Simulation summary

Compound; Space group; Theory; Result
LaNiF5; No. 15; r2SCAN+U; "max. atomic-sphere spin moment ms 1.74 Bohr magnetons; average spin splitting within 1 eV below the valence band maximum 0.016 eV; splitting between spin-up and spin-down bands averaged over the bottom 1 eV of empty states 0.002 eV; min E(other magnetic orders) − min E(altermagnetic orders) 0.0 meV per magnetic atom"
Nb4Co2In5; No. 10; DFT (r2SCAN); max. atomic-sphere spin moment ms 1.20 Bohr magnetons
LaUO2I2; No. 99; r2SCAN+rVV10; max. atomic-sphere spin moment ms 2.34 Bohr magnetons
Y2Co3ZnGe4; P-4m2; DFT (r2SCAN); max. atomic-sphere spin moment ms 1.57 Bohr magnetons
Sc3MgC; No. 47; DFT (r2SCAN); max. atomic-sphere spin moment ms 0.27 Bohr magnetons
Pu2C3-type gadolinium sesquicarbide; -; DFT (r2SCAN); "max. atomic-sphere spin moment ms 7.02 Bohr magnetons; average spin splitting within 1 eV below the valence band maximum 0.020 eV; splitting between spin-up and spin-down bands averaged over the bottom 1 eV of empty states 0.025 eV; maximum spin polarisation of the current 0.0 %; min E(other magnetic orders) − min E(altermagnetic orders) 15 meV per magnetic atom"
V3NiGa4; No. 31; DFT (r2SCAN); "max. atomic-sphere spin moment ms 1.56 Bohr magnetons; min E(other magnetic orders) − min E(altermagnetic orders) -28 meV per magnetic atom"
TlMo2O2Cl7; No. 2; r2SCAN+U+rVV10; max. atomic-sphere spin moment ms 0.40 Bohr magnetons
Cu3(SeO3)2F2; C2/m; r2SCAN+U+rVV10; max. atomic-sphere spin moment ms 0.74 Bohr magnetons
Ba3CoN2F; No. 123; DFT (r2SCAN); max. atomic-sphere spin moment ms 1.72 Bohr magnetons
Ra2MnNbO6; No. 139; r2SCAN+U; max. atomic-sphere spin moment ms 3.35 Bohr magnetons
TiCr3Al2C2; P3m1; DFT (r2SCAN); max. atomic-sphere spin moment ms 1.44 Bohr magnetons
Fe2HfAl; No. 123; DFT (r2SCAN); "max. atomic-sphere spin moment ms 2.12 Bohr magnetons; min E(other magnetic orders) − min E(altermagnetic orders) -70 meV per magnetic atom"
MgMnAu2O6; No. 15; r2SCAN+U; max. atomic-sphere spin moment ms 2.48 Bohr magnetons
VCoGa2; No. 123; DFT (r2SCAN); max. atomic-sphere spin moment ms 0.78 Bohr magnetons
CrPaGe2O8; No. 119; r2SCAN+U; max. atomic-sphere spin moment ms 2.58 Bohr magnetons